Relaxed structures from a DFT study of P on In's site near the interface of Al2O3 on In-terminated InP(001)

They can include metastable forms and reference structures, such as a clean host or a free molecule. Learned potentials proposed many of the starting structures, and made any amorphous part.

A periodic cell (Al58H2In55O98P49), relaxed in HSE06:
262
Lattice="11.8136 0 0 0 11.8136 0 0.3338 0.4991 31.6408" pbc="T T T"
In 6.441 5.695 0.017
In 0.536 0.109 0.087
In 8.989 3.034 0.142
O 7.906 10.797 0.106
In 2.759 3.301 0.25
In 11.499 6.289 0.176
In 6.108 0.007 0.437
In 8.941 9.198 0.926
In 2.965 9.071 0.988
P 4.546 4.712 1.588
P 7.438 1.752 1.716
P 10.313 4.598 1.688
P 1.582 1.683 1.847
P 1.391 7.388 1.832
P 7.343 7.441 1.8
P 10.658 10.753 1.879
P 4.595 10.604 2.034
In 8.984 0.287 3.227
In 5.928 3.239 3.181
In 11.836 3.155 3.204
In 3.083 6.052 3.226
In 8.867 6.005 3.26
In 0.083 9.077 3.312
In 3.059 0.312 3.396
In 6.016 8.975 3.387
P 1.569 4.586 4.686
P 10.398 7.502 4.659
P 1.623 10.53 4.747
P 7.542 10.549 4.721
P 10.393 1.731 4.785
P 4.606 1.751 4.816
P 7.412 4.574 4.806
P 4.459 7.558 4.784
In 11.865 0.131 6.178
In 3.008 3.161 6.238
In 0.103 6.101 6.152
In 5.971 6.115 6.249
In 9.04 9.04 6.162
In 6.079 0.192 6.261
In 8.925 3.135 6.309
In 3.033 9.074 6.256
P 10.442 10.482 7.619
P 1.483 1.686 7.669
P 4.476 4.651 7.709
P 10.382 4.704 7.685
P 1.566 7.555 7.671
P 7.452 7.662 7.658
P 4.488 10.611 7.699
P 7.477 1.674 7.958
In 11.782 3.148 9.126
In 11.877 9.067 9.05
In 6.022 9.188 9.13
In 2.972 0.261 9.165
In 5.914 3.238 9.242
In 3.019 6.13 9.168
In 8.907 6.199 9.151
P 8.822 0.37 9.251
P 10.126 1.693 10.597
P 1.436 4.687 10.612
P 7.403 4.764 10.644
P 4.503 7.685 10.609
P 10.388 7.671 10.618
P 1.452 10.592 10.593
P 7.491 10.858 10.573
P 4.402 1.77 10.661
In 2.937 9.114 12.035
In 8.919 9.2 12.033
In 11.751 0.229 12.07
In 5.929 0.369 12.125
In 2.914 3.258 12.099
In 8.842 3.3 12.13
In 5.944 6.231 12.141
In 11.822 6.186 12.126
P 1.393 1.8 13.529
P 4.428 10.596 13.453
P 7.411 1.83 13.603
P 4.439 4.707 13.561
P 10.363 4.705 13.625
P 1.492 7.678 13.598
P 7.477 7.703 13.577
P 10.308 10.604 13.619
In 2.961 0.296 14.867
In 5.951 9.227 14.946
In 2.967 6.162 15.035
In 8.872 0.344 15.071
In 5.879 3.24 15.083
In 8.916 6.165 15.133
In 11.743 9.069 15.097
In 11.795 3.235 15.156
P 4.582 1.5 16.421
P 4.584 7.628 16.415
P 1.38 10.775 16.36
P 7.247 10.799 16.465
P 10.366 1.697 16.645
P 7.398 4.64 16.607
P 1.54 4.722 16.577
P 10.469 7.496 16.716
In 2.934 9.146 17.427
In 8.781 9.141 17.527
In 3.011 2.955 17.657
In 6.28 6.466 17.959
In 0.278 0.469 18.16
In 8.781 3.018 18.151
In 6.016 0.361 18.448
O 1.472 7.965 18.351
In 0.479 6.172 18.468
O 7.266 8.13 18.588
O 1.472 2.044 18.771
O 7.737 1.419 19.135
O 4.401 3.313 19.152
H 9.529 4.083 19.285
O 2.675 10.138 19.299
O 8.607 10.234 19.35
O 4.298 0.675 19.746
O 3.324 5.972 19.674
Al 1.304 9.002 19.747
O 5.619 10.257 19.815
O 0.653 4.587 19.906
Al 7.117 9.298 19.922
Al 4.55 4.813 20.003
O 6.018 5.827 19.951
O 11.417 9.346 20.01
O 11.494 11.793 20.072
Al 1.082 2.913 20.241
Al 10.077 10.645 20.324
Al 3.96 10.839 20.321
O 11.69 6.93 20.611
Al 4.344 2.223 20.744
Al 7.924 1.411 20.952
O 11.372 2.458 21.01
O 6.213 2.171 21.123
O 2.236 8.313 21.095
O 2.556 2.917 21.225
Al 3.034 6.784 21.153
O 9.488 0.436 21.329
Al 0.386 5.482 21.394
O 7.117 8.218 21.377
Al 6.154 6.699 21.531
Al 10.937 8.325 21.495
O 4.707 4 21.585
O 9.529 9.52 21.59
O 8.495 3.045 21.697
Al 11.335 0.785 21.791
O 3.146 10.633 21.979
Al 10.218 3.24 22.142
Al 6.656 3.657 22.127
O 2.052 5.626 22.133
O 4.494 6.879 22.135
O 7.266 11.949 22.135
O 4.239 1.149 22.334
O 10.871 4.874 22.403
O 1.202 0.889 22.544
O 6.873 5.423 22.544
Al 3.015 4.059 22.591
O 9.83 7.371 22.628
Al 2.127 9.237 22.623
Al 8.435 8.548 22.672
O 0.309 9.03 22.678
Al 5.912 1.054 22.811
Al 8.913 11.505 23.004
Al 2.816 12.117 22.991
O 10.812 11.438 23.188
O 10.929 2.282 23.453
O 6.454 2.653 23.571
Al 10.191 6.011 23.657
O 1.567 3.701 23.765
O 2.852 8.079 23.778
O 8.506 9.963 23.846
O 4.102 4.724 23.873
Al 0.983 2.017 23.954
Al 3.781 6.539 23.98
O 7.576 7.688 24.019
Al 11.734 10.2 23.971
O 8.779 1.091 24.157
Al 7.164 6.003 24.248
O 1.75 10.305 24.227
O 2.747 1.198 24.542
O 8.873 5.18 24.45
O 6.103 0.414 24.583
O 11.669 6.337 24.599
Al 7.277 1.717 24.796
Al 1.135 5.083 24.868
O 5.283 6.833 24.854
Al 10.232 1.631 25.114
Al 2.365 8.946 25.243
Al 8.145 8.943 25.284
O 12.019 1.409 25.414
Al 4.987 4.516 25.387
O 6.723 4.74 25.412
O 2.57 5.934 25.382
O 10.963 9.55 25.411
O 6.334 9.555 25.59
O 9.415 7.573 25.754
Al 8.459 4.12 25.905
Al 11.328 7.748 25.877
O 10.162 3.312 25.989
Al 3.654 1.367 26.062
O 4.568 2.935 26.132
Al 5.382 8.152 26.054
Al 6.052 11.232 26.061
O 7.783 2.482 26.237
O 1.003 4.266 26.45
O 1.212 8.297 26.378
O 3.698 8.729 26.353
O 9.695 0.456 26.498
O 4.543 11.799 26.746
O 8.568 9.71 26.888
Al 10.242 10.508 26.885
Al 0.721 0.958 26.996
O 4.465 5.298 27.002
Al 2.586 5.066 27.141
Al 11.383 3.575 27.248
O 11.067 6.521 27.205
Al 9.302 6.631 27.239
O 6.537 7.437 27.245
O 12.033 11.16 27.244
O 2.362 1.41 27.309
O 8.608 5.041 27.443
O 6.91 12.075 27.412
Al 8.396 1.283 27.599
Al 2.575 8.067 27.741
Al 4.778 3.623 27.892
O 11.519 1.979 28.049
O 1.905 6.409 28.106
Al 7.649 8.85 28.248
Al 5.529 6.307 28.26
O 3.04 3.769 28.361
O 10.8 9.41 28.419
O 4.137 7.527 28.527
Al 5.373 12.156 28.542
O 4.861 2.058 28.632
O 6.124 4.611 28.638
Al 12.067 6.117 28.563
O 6.083 9.662 28.628
O 8.826 7.463 28.659
O 8.518 2.672 28.755
O 11.666 4.412 28.825
O 1.989 9.51 28.847
Al 0.397 10.349 28.772
Al 3.044 1.899 28.94
Al 7.85 4.246 28.914
O 9.209 12.128 29.048
O 3.68 11.925 29.335
Al 10.672 1.198 29.427
Al 5.162 8.53 29.56
Al 10.001 8.388 29.675
O 8.474 9.535 29.745
O 11.464 7.09 29.819
O 6.087 7.061 29.94
O 11.799 11.687 29.91
Al 3.017 10.482 29.964
Al 8.044 11.195 29.991
O 6.447 12.017 30.026
O 1.726 2.123 30.149
Al 0.567 3.472 30.182
O 8.094 4.81 30.628
O 10.9 2.471 30.723
O 4.162 9.347 30.702
H 4.262 3.042 30.849
O 1.283 4.708 31.21
O 10.366 8.427 31.428
O 2.128 10.817 31.434

A periodic cell (Al58H2In55O98P49, charge -1, net moment 1 μB), relaxed in HSE06:
262
Lattice="11.8136 0 0 0 11.8136 0 0.3338 0.4991 31.6408" pbc="T T T"
In 6.415 5.709 0.024
In 0.493 0.115 0.092
O 7.854 10.797 0.116
In 8.963 3.054 0.166
In 11.464 6.311 0.188
In 2.731 3.312 0.266
In 6.056 0.01 0.451
In 8.903 9.207 0.937
In 2.919 9.082 0.991
P 4.503 4.738 1.578
P 7.399 1.758 1.714
P 10.273 4.633 1.705
P 1.507 1.701 1.834
P 7.296 7.463 1.794
P 1.341 7.414 1.853
P 10.622 10.76 1.88
P 4.518 10.628 2.058
In 8.946 0.291 3.234
In 5.873 3.245 3.171
In 11.793 3.181 3.223
In 3.038 6.066 3.238
In 8.822 6.052 3.278
In 11.835 9.095 3.348
In 2.924 0.313 3.416
In 5.957 8.987 3.388
P 1.522 4.614 4.702
P 10.341 7.542 4.714
P 7.484 10.56 4.702
P 4.497 1.761 4.751
P 10.336 1.761 4.784
P 7.364 4.597 4.767
P 4.399 7.579 4.791
P 1.488 10.562 4.84
In 5.985 0.228 6.203
In 2.976 3.173 6.24
In 5.923 6.105 6.234
In 11.859 6.106 6.196
In 8.915 9.06 6.212
In 11.782 0.254 6.288
In 8.861 3.173 6.308
In 2.974 9.094 6.285
P 1.493 1.722 7.723
P 10.4 4.649 7.712
P 4.447 4.655 7.709
P 1.488 7.602 7.705
P 7.412 7.597 7.674
P 4.483 10.579 7.688
P 7.406 1.653 7.772
P 10.31 10.527 7.759
P 8.29 11.384 8.501
In 8.912 6.144 9.146
In 2.993 0.234 9.157
In 5.966 3.222 9.181
In 2.977 6.132 9.165
In 5.947 9.082 9.153
In 11.87 9.104 9.201
In 11.783 3.119 9.272
P 10.246 1.56 10.516
P 7.51 10.603 10.496
P 4.469 1.739 10.624
P 1.499 4.678 10.64
P 4.479 7.587 10.637
P 10.404 7.598 10.647
P 7.467 4.68 10.655
P 1.506 10.609 10.661
In 6.067 0.326 12.017
In 9.044 3.169 12.021
In 11.808 0.35 12.077
In 2.993 3.225 12.09
In 6.006 6.163 12.125
In 2.987 9.086 12.053
In 8.966 9.138 12.065
In 11.88 6.146 12.156
P 4.534 10.582 13.404
P 7.499 1.804 13.54
P 1.519 1.788 13.586
P 4.501 4.671 13.572
P 10.406 4.66 13.625
P 7.519 7.64 13.595
P 1.536 7.662 13.62
P 10.384 10.594 13.589
In 3.075 0.253 14.861
In 6.003 9.195 14.929
In 8.916 0.3 15.027
In 5.964 3.187 15.041
In 3.018 6.131 15.028
In 11.857 3.211 15.145
In 8.964 6.111 15.129
In 11.78 9.067 15.089
P 1.442 10.762 16.349
P 4.652 1.488 16.434
P 4.622 7.609 16.413
P 7.289 10.776 16.453
P 10.403 1.664 16.622
P 7.441 4.6 16.609
P 1.581 4.707 16.58
P 10.505 7.475 16.711
In 2.965 9.117 17.428
In 8.81 9.117 17.517
In 3.046 2.933 17.639
In 6.319 6.438 17.943
In 0.313 0.457 18.138
In 8.827 2.983 18.132
In 6.043 0.352 18.43
In 0.483 6.163 18.435
O 1.496 7.949 18.36
O 7.297 8.104 18.587
O 1.5 2.035 18.769
O 7.757 1.406 19.137
O 4.412 3.307 19.157
H 9.575 4.028 19.287
O 2.693 10.124 19.302
O 8.624 10.218 19.346
O 3.339 5.97 19.678
Al 1.319 8.994 19.744
O 4.32 0.667 19.753
O 5.634 10.241 19.81
O 0.662 4.59 19.898
O 6.033 5.821 19.948
Al 7.133 9.284 19.906
Al 4.564 4.81 19.998
O 11.433 9.347 20.014
O 11.505 11.793 20.059
Al 1.097 2.915 20.228
Al 10.09 10.641 20.313
Al 3.977 10.831 20.316
O 11.697 6.935 20.62
Al 4.355 2.22 20.736
Al 7.936 1.413 20.946
O 11.391 2.457 21.012
O 6.224 2.172 21.123
Al 3.044 6.785 21.15
O 2.244 8.314 21.102
O 2.565 2.919 21.225
O 9.501 0.438 21.325
Al 0.396 5.484 21.384
O 7.13 8.216 21.373
Al 6.163 6.7 21.522
Al 10.948 8.327 21.497
O 4.719 4.002 21.586
O 9.544 9.526 21.594
O 8.505 3.047 21.696
Al 11.349 0.777 21.77
O 3.157 10.639 21.982
Al 10.23 3.239 22.135
Al 6.664 3.66 22.122
O 2.061 5.628 22.133
O 4.503 6.886 22.135
O 7.279 11.955 22.136
O 4.247 1.16 22.338
O 10.88 4.876 22.397
O 1.207 0.89 22.543
O 6.881 5.427 22.543
Al 3.023 4.06 22.587
O 9.833 7.375 22.631
Al 2.133 9.245 22.623
Al 8.441 8.553 22.668
O 0.316 9.033 22.686
Al 5.923 1.062 22.803
Al 8.925 11.508 22.998
Al 2.825 12.127 22.987
O 10.821 11.446 23.185
O 10.933 2.299 23.462
O 6.465 2.66 23.567
Al 10.197 6.008 23.648
O 1.571 3.704 23.766
O 2.856 8.087 23.781
O 8.508 9.969 23.843
O 4.104 4.733 23.871
Al 0.98 2.021 23.951
Al 3.781 6.546 23.971
O 7.571 7.697 24.017
Al 11.738 10.207 23.972
O 8.788 1.092 24.157
Al 7.174 6.008 24.242
O 1.753 10.312 24.231
O 8.877 5.188 24.45
O 2.746 1.209 24.54
O 6.108 0.421 24.581
O 11.667 6.34 24.602
Al 7.285 1.721 24.79
Al 1.135 5.086 24.865
O 5.274 6.837 24.86
Al 10.233 1.643 25.115
Al 2.362 8.951 25.243
Al 8.137 8.953 25.28
O 12.018 1.414 25.416
Al 4.983 4.546 25.391
O 6.723 4.754 25.413
O 2.567 5.939 25.381
O 10.96 9.56 25.411
O 6.323 9.566 25.586
O 9.407 7.585 25.757
Al 8.455 4.129 25.908
Al 11.321 7.755 25.875
O 10.157 3.324 25.991
Al 3.645 1.389 26.062
O 4.559 2.959 26.131
Al 5.372 8.162 26.053
Al 6.043 11.244 26.06
O 7.779 2.49 26.231
O 1.206 8.304 26.375
O 3.691 8.74 26.357
O 9.688 0.467 26.505
O 0.996 4.276 26.451
O 4.533 11.816 26.74
O 8.555 9.724 26.882
Al 10.233 10.518 26.883
Al 0.711 0.972 27.002
O 4.457 5.319 27.008
Al 2.576 5.082 27.142
O 11.058 6.537 27.21
Al 9.294 6.646 27.241
O 6.524 7.453 27.248
O 12.026 11.172 27.245
O 2.352 1.431 27.308
Al 11.375 3.59 27.251
O 8.601 5.055 27.444
O 6.897 12.087 27.413
Al 8.383 1.294 27.6
Al 2.563 8.081 27.744
Al 4.769 3.64 27.892
O 11.502 1.992 28.047
O 1.891 6.423 28.107
Al 7.632 8.867 28.244
Al 5.518 6.325 28.267
O 3.032 3.789 28.362
O 10.785 9.427 28.419
O 4.121 7.542 28.535
Al 5.355 12.17 28.541
O 4.847 2.073 28.627
O 6.115 4.626 28.639
Al 12.054 6.134 28.573
O 6.062 9.677 28.625
O 8.507 2.689 28.746
O 8.811 7.481 28.658
O 11.651 4.428 28.826
O 1.973 9.524 28.847
Al 0.381 10.366 28.776
Al 3.028 1.921 28.943
Al 7.84 4.262 28.918
O 9.181 12.148 29.06
O 3.66 11.94 29.331
Al 10.645 1.222 29.429
Al 5.145 8.548 29.566
Al 9.98 8.408 29.677
O 8.454 9.556 29.736
O 11.45 7.113 29.824
O 6.074 7.08 29.94
O 11.769 11.705 29.907
Al 2.999 10.499 29.965
Al 8.013 11.212 30
O 6.416 12.031 30.031
O 1.698 2.138 30.136
Al 0.543 3.487 30.189
O 8.076 4.825 30.631
O 10.872 2.493 30.723
O 4.141 9.365 30.707
H 4.221 3.021 30.865
O 1.26 4.725 31.21
O 10.33 8.443 31.429
O 2.095 10.831 31.424

A periodic cell (Al58H2In55O98P49, charge +2), relaxed in HSE06:
262
Lattice="11.8136 0 0 0 11.8136 0 0.3338 0.4991 31.6408" pbc="T T T"
In 0.521 0.149 0.049
In 6.429 5.693 0.012
In 8.978 3.057 0.138
O 7.818 10.797 0.119
In 2.734 3.304 0.226
In 11.491 6.29 0.168
In 6.033 0.025 0.431
In 8.889 9.2 0.867
In 2.914 9.09 0.98
P 4.513 4.732 1.584
P 7.403 1.767 1.691
P 10.275 4.651 1.722
P 1.554 1.699 1.849
P 7.313 7.451 1.804
P 10.621 10.762 1.821
P 1.342 7.419 1.862
P 4.519 10.631 2.069
In 8.96 0.298 3.146
In 5.905 3.255 3.141
In 11.833 3.209 3.163
In 3.059 6.078 3.207
In 8.847 6.083 3.298
In 5.954 8.967 3.348
In 11.832 9.127 3.294
In 2.966 0.324 3.436
P 10.355 1.768 4.712
P 1.544 4.631 4.691
P 7.495 10.572 4.652
P 4.578 1.772 4.792
P 7.378 4.592 4.791
P 4.406 7.58 4.798
P 10.349 7.635 4.761
P 1.479 10.569 4.844
In 0.081 6.15 6.143
In 6.02 0.163 6.17
In 11.803 0.324 6.205
In 3.015 3.205 6.202
In 8.94 3.179 6.233
In 5.928 6.113 6.219
In 8.858 9.125 6.209
In 2.972 9.093 6.258
P 1.533 1.716 7.67
P 4.495 4.63 7.716
P 10.393 4.7 7.65
P 1.461 7.644 7.704
P 7.426 7.619 7.667
P 4.485 10.597 7.665
P 7.596 1.535 7.844
P 10.207 10.754 7.842
In 3.004 0.244 9.139
P 8.905 0.242 9.145
In 11.828 3.175 9.074
In 2.982 6.141 9.139
In 8.931 6.168 9.124
In 5.975 9.131 9.085
In 5.978 3.168 9.215
In 11.811 9.122 9.212
P 10.215 1.544 10.441
P 7.599 10.759 10.442
P 4.454 1.724 10.623
P 1.463 4.656 10.598
P 7.462 4.697 10.59
P 4.508 7.634 10.578
P 10.38 7.606 10.647
P 1.519 10.586 10.603
In 2.974 9.05 12.04
In 6.011 0.336 12.069
In 2.961 3.222 12.075
In 8.873 3.196 12.066
In 11.868 6.128 12.148
In 5.984 6.171 12.078
In 8.943 9.13 12.078
In 11.821 11.99 12.091
P 4.505 10.551 13.381
P 1.438 1.771 13.508
P 4.511 4.657 13.501
P 7.444 7.659 13.538
P 7.464 1.77 13.574
P 10.379 4.622 13.577
P 1.512 7.648 13.594
P 10.325 10.598 13.582
In 3.013 12.041 14.826
In 3.081 6.153 14.962
In 5.969 9.2 14.969
In 8.902 0.296 15.1
In 5.925 3.198 15.071
In 8.95 6.173 15.094
In 11.705 9.034 15.088
In 11.775 3.146 15.157
P 1.392 10.745 16.309
P 4.696 1.362 16.364
P 1.775 4.516 16.412
P 4.565 7.629 16.446
P 7.283 10.751 16.474
P 7.446 4.608 16.566
P 10.404 1.625 16.681
P 10.497 7.46 16.657
In 2.88 9.137 17.494
In 8.83 9.084 17.535
In 3.11 2.71 17.649
In 6.322 6.431 17.919
In 0.36 0.369 18.217
In 8.803 2.973 18.159
O 1.455 7.839 18.346
In 1.406 5.824 18.474
In 6.045 12.088 18.497
O 7.269 8.102 18.567
O 1.477 2.034 18.782
O 7.739 1.385 19.139
O 4.39 3.304 19.149
H 9.499 4.051 19.301
O 2.543 10.098 19.312
O 8.567 10.218 19.351
O 4.265 0.658 19.729
O 3.244 5.939 19.693
Al 1.13 8.72 19.836
O 5.566 10.227 19.766
O 5.953 5.859 19.919
Al 7.086 9.276 19.895
O 0.68 4.592 19.965
Al 4.544 4.79 20.009
O 11.289 9.319 19.965
O 11.485 11.777 20.1
Al 1.09 2.891 20.277
Al 10.033 10.66 20.323
Al 3.87 10.809 20.288
Al 4.349 2.203 20.76
O 11.935 7.117 20.776
Al 7.921 1.414 20.962
O 11.364 2.464 21.009
O 6.212 2.176 21.112
O 2.348 8.348 21.102
O 2.571 2.91 21.238
Al 3.05 6.795 21.226
O 9.482 0.455 21.333
Al 0.407 5.554 21.421
O 7.113 8.224 21.365
Al 6.169 6.697 21.52
O 4.707 4.008 21.585
Al 10.908 8.394 21.555
O 8.491 3.057 21.694
O 9.503 9.602 21.654
Al 11.319 0.794 21.806
O 3.143 10.67 21.979
Al 10.216 3.269 22.135
Al 6.673 3.652 22.129
O 4.522 6.861 22.14
O 7.257 11.948 22.135
O 2.085 5.62 22.165
O 4.242 1.168 22.346
O 10.858 4.922 22.363
O 6.89 5.424 22.525
O 1.192 0.909 22.552
Al 3.024 4.047 22.619
O 9.809 7.407 22.623
Al 2.148 9.275 22.621
Al 8.401 8.584 22.69
O 0.328 9.136 22.654
Al 5.912 1.048 22.828
Al 8.909 11.5 23.01
Al 2.811 12.142 22.999
O 10.801 11.483 23.227
O 10.92 2.323 23.457
O 6.454 2.656 23.57
Al 10.184 6.038 23.646
O 1.558 3.717 23.774
O 2.852 8.089 23.776
O 4.107 4.726 23.889
O 8.474 9.983 23.881
Al 0.969 2.037 23.962
Al 3.768 6.538 24.01
O 7.553 7.701 24.023
Al 11.758 10.26 23.991
O 8.768 1.102 24.16
Al 7.17 6.008 24.237
O 1.777 10.335 24.243
O 8.876 5.196 24.44
O 2.74 1.233 24.545
O 6.094 0.426 24.597
O 11.665 6.36 24.585
Al 7.272 1.73 24.807
Al 1.123 5.099 24.875
O 5.271 6.832 24.873
Al 10.221 1.644 25.109
Al 2.37 8.961 25.245
Al 8.127 8.956 25.305
O 12.006 1.423 25.417
Al 4.993 4.539 25.403
O 6.73 4.752 25.408
O 2.562 5.944 25.39
O 10.967 9.575 25.408
O 6.322 9.569 25.616
O 9.406 7.595 25.751
Al 8.458 4.134 25.901
Al 11.325 7.775 25.871
O 10.152 3.326 25.988
Al 3.641 1.396 26.067
Al 5.377 8.158 26.063
Al 6.038 11.248 26.074
O 4.563 2.959 26.15
O 7.77 2.499 26.25
O 1.211 8.314 26.376
O 3.697 8.74 26.361
O 9.684 0.475 26.512
O 0.989 4.291 26.461
O 4.53 11.828 26.761
O 8.563 9.721 26.91
Al 10.234 10.525 26.886
Al 0.704 0.984 27.003
O 4.461 5.321 27.02
Al 2.578 5.086 27.146
O 11.062 6.548 27.199
Al 9.297 6.651 27.235
O 12.021 11.184 27.245
O 2.345 1.441 27.314
Al 11.363 3.6 27.251
O 6.532 7.459 27.266
O 8.608 5.058 27.44
O 6.892 12.094 27.428
Al 8.382 1.297 27.604
Al 2.571 8.09 27.745
Al 4.77 3.65 27.905
O 11.509 2.009 28.063
O 1.905 6.43 28.11
Al 5.521 6.328 28.273
Al 7.654 8.857 28.269
O 3.027 3.797 28.378
O 10.796 9.429 28.428
O 4.133 7.558 28.544
Al 5.346 12.194 28.539
O 6.127 4.63 28.649
Al 12.064 6.145 28.551
O 4.845 2.091 28.653
O 8.829 7.472 28.669
O 6.109 9.683 28.687
O 8.551 2.693 28.766
O 11.646 4.445 28.83
Al 0.387 10.377 28.772
Al 3.028 1.928 28.937
Al 7.855 4.263 28.906
O 1.978 9.535 28.85
O 9.166 12.139 29.069
O 3.654 11.957 29.342
Al 10.621 1.232 29.421
Al 5.156 8.551 29.583
Al 10.008 8.395 29.678
O 11.482 7.119 29.819
O 8.487 9.541 29.784
O 11.77 11.727 29.902
O 6.071 7.075 29.962
Al 3.003 10.506 29.96
Al 7.987 11.196 29.987
O 6.402 12.048 30.034
O 1.724 2.165 30.172
Al 0.543 3.501 30.175
O 8.091 4.827 30.632
O 10.885 2.496 30.737
O 4.146 9.376 30.72
H 4.285 3.048 30.882
O 1.249 4.725 31.235
O 10.343 8.399 31.445
O 2.099 10.843 31.427
